Calculated properties

* ordered Sc0.2In0.8N(100) slab in I4/m, 7.3 Å film: DFT-r2SCAN (remark: doubtful: the gap is so narrow that the bands may be crossed or inverted) calculated bandgap 0.06 eV
* W-Cr compound W2Cr, (101) film, about 12 Å thick ({310} on the underlying cubic axes), with Mn for the outermost W: DFT-r2SCAN (remark: doubtful) calculated bandgap 0.00 eV
* Si2Ge in P43212: DD-RSH-CAM calculated bandgap 1.27 eV
* Ag3 P1 S2 Te2 in Pc: DFT-HSE06 calculated bandgap 1.67 eV
* BeCd4S5 (beryllium cadmium sulfide) in I-4: DFT-PBEsol calculated bandgap 1.52 eV
* Hf-Mn-Rh compound Hf5MnRh4 in P4/mmm, (110) surface, 4.5 Å film: DFT-PBEsol calculated bandgap 0.00 eV
* Ge1 I2 La2 in R-3m, sheet, 3 layers: DFT-HSE06 calculated bandgap 0.72 eV
* Ti8Si in I4/mmm, (100) surface, 12.9 Å film: WC calculated bandgap 0.00 eV